RaEu2F8 [C2/m] by r2SCAN → mean Bader basin volume (Ra) 26.4 Å³, mean Bader basin volume (Eu) 14.2 Å³, mean Bader basin volume (F) 14.0 Å³
Ba6Ga2Bi [Immm] by r2SCAN → mean Bader basin volume (Ba) 39.2 Å³, mean Bader basin volume (Ga) 43.8 Å³, mean Bader basin volume (Bi) 69.2 Å³
CsKCdF4 [I4mm] by r2SCAN → mean Bader basin volume (Cs) 33.9 Å³, mean Bader basin volume (K) 21.5 Å³, mean Bader basin volume (Cd) 13.6 Å³, mean Bader basin volume (F) 16.5 Å³
NiTiAsO6 [P-31c, no. 163] by r2SCAN+U → mean Bader basin volume (Ni) 8.9 Å³, mean Bader basin volume (Ti) 6.8 Å³, mean Bader basin volume (As) 5.8 Å³, mean Bader basin volume (O) 11.5 Å³
Y3ScS6 [R-3] by r2SCAN → mean Bader basin volume (Y) 15.1 Å³, mean Bader basin volume (Sc) 10.0 Å³, mean Bader basin volume (S) 31.7 Å³
Co2Ir [Pnma, no. 62] by r2SCAN → mean Bader basin volume (Co) 10.2 Å³, mean Bader basin volume (Ir) 16.6 Å³
WFePt6 [C2/m, no. 12] by r2SCAN → mean Bader basin volume (W) 12.4 Å³, mean Bader basin volume (Fe) 9.9 Å³, mean Bader basin volume (Pt) 16.3 Å³
Ba2AuSi3 [Fddd, no. 70] by r2SCAN → mean Bader basin volume (Ba) 27.4 Å³, mean Bader basin volume (Au) 29.7 Å³, mean Bader basin volume (Si) 24.3 Å³
CaCdCl4 [P2/m, no. 10] by r2SCAN+rVV10 → mean Bader basin volume (Ca) 13.0 Å³, mean Bader basin volume (Cd) 16.1 Å³, mean Bader basin volume (Cl) 31.6 Å³
ScNb5Mo6 [Immm, no. 71] by r2SCAN → mean Bader basin volume (Sc) 10.2 Å³, mean Bader basin volume (Nb) 15.5 Å³, mean Bader basin volume (Mo) 19.1 Å³
TlZn(SO4)Cl [P21/c] by r2SCAN → mean Bader basin volume (Tl) 30.7 Å³, mean Bader basin volume (Zn) 11.1 Å³, mean Bader basin volume (S) 3.5 Å³, mean Bader basin volume (Cl) 31.7 Å³, mean Bader basin volume (O) 15.8 Å³
C6HF3N4 [P212121, no. 19] by r2SCAN+rVV10 → mean Bader basin volume (C) 7.6 Å³, mean Bader basin volume (H) 2.3 Å³, mean Bader basin volume (N) 18.6 Å³, mean Bader basin volume (F) 14.9 Å³